r²SCAN predicts that Zn substituting for Ni (4-fold site) in AuNi5Te8 (space group I-4m2) (1 in 10) has a mean density of states in a window of roughly ±0.4 eV centred on E$_F$ of 0.599 states/eV per atom. OFR2 predicts that Ni$_7$Au$_2$ (space group P$\bar{3}$1m) has a mean density of states in a window of roughly ±0.4 eV centred on E$_F$ of 1.330 states/eV per atom, a spin polarization near the Fermi level of -65.94 % and a maximum atom-resolved spin moment of 0.660 μB. r²SCAN predicts that Mn substituting for Ir (site 1 of 2) in TaWIr3Co3 (space group Amm2) (1 in 12) has a mean density of states in a window of roughly ±0.4 eV centred on E$_F$ of 0.681 states/eV per atom. BEEF-vdW predicts that the point defect Ca$_{Sr}$ in Sr$_2$MgGa$_3$Al$_4$ (space group C222) (1/6 substitution) has a mean density of states in a window of roughly ±0.4 eV centred on E$_F$ of 0.284 states/eV per atom. GGA-PBEsol predicts that V$_3$FeMn$_2$Ge$_2$N$_2$ (space group Fmm2) (remark: doubtful) has a mean density of states in a window of roughly ±0.4 eV centred on E$_F$ of 0.840 states/eV per atom, a spin polarization near the Fermi level of -1.37 %, a maximum atom-resolved spin moment of 1.875 μB and an E$_{mix}$ (ref. Fe$_2$MnGeN and V$_2$MnGeN, both I4/mcm) of -3.592 meV per atom. HSE gives the neutral point defect V$_{Y}$ (next to 1 Au and 1 O) in Y$_4$AuGaO (space group P2$_1$/m) (supercell size: 28 atoms) a mean density of states in a window of roughly ±0.4 eV centred on E$_F$ of 0.401 states/eV per atom. r²SCAN predicts that the neutral point defect Sn$_{i}$ in AuSn$_3$Sb (space group P1) (supercell size: 30 atoms) has a mean density of states in a window of roughly ±0.4 eV centred on E$_F$ of 0.427 states/eV per atom. GGA-PBEsol predicts that the neutral point defect Cu$_{Co}$ in Y$_5$Co$_2$Cu (space group Fmmm) (supercell size: 32 atoms) (remark: doubtful: it relaxed to a cell whose proportions differ from the given one's by over 8%) has a mean density of states in a window of roughly ±0.4 eV centred on E$_F$ of 1.083 states/eV per atom.